crystal; symmetry; system; method; result
Nb7Ru; Im-3m; +3% uniaxial strain along [001]; GFN1-xTB (tight binding); "energy difference ΔE with respect to the unstrained lattice 5.688 meV/atom; stress along the uniaxial loading direction (positive for tension) 3.190 GPa"
MoTi₃Si₄; Pmmm, #47; +3% biaxial strain in the (001) plane, other dimensions held; PET-MAD-S 1.6 (machine-learned potential); "energy difference ΔE with respect to the unstrained lattice 22.54 meV/atom; mean in-plane stress σ∥ (positive = tensile) 7.862 GPa"
InGa₂PAs₂; P3m1, #156; +3% biaxial strain in the (0001) plane, other dimensions held; PET-OMAD-S (machine-learned potential); "energy difference ΔE with respect to the unstrained lattice 19.01 meV/atom; mean in-plane stress σ∥ (positive = tensile) 4.019 GPa"
monoclinic HfO2; P21/c; +3% shear strain between [010] and [001]; PET-MAD-S 1.6 (machine-learned potential); "energy difference ΔE with respect to the unstrained lattice 3.160 meV/atom; τ_shear 2.947 GPa"
GaBN₂; P4̄m2, #115; +2% uniaxial strain along [110], other dimensions held; SCAN+rVV10; "energy difference ΔE with respect to the unstrained lattice 3.745 meV/atom; stress along the uniaxial loading direction (positive for tension) 8.181 GPa"
V2Re7; P-3m1; -1.6% biaxial strain in the (0001) plane; PET-OMAD-S (machine-learned potential); "energy difference ΔE with respect to the unstrained lattice 11.78 meV/atom; mean in-plane stress σ∥ (positive = tensile) -8.371 GPa"
AsTe; Fm-3m; -0.5% uniaxial strain along [001]; MACE-MPA-0 (machine-learned potential); "energy difference ΔE with respect to the unstrained lattice 0.285 meV/atom; stress along the uniaxial loading direction (positive for tension) -0.714 GPa"
Hg₂Cd₂Te₃S; P1, #1; -3% uniaxial strain along [001]; PET-OMAD-S (machine-learned potential); "energy difference ΔE with respect to the unstrained lattice 1.694 meV/atom; stress along the uniaxial loading direction (positive for tension) -0.558 GPa"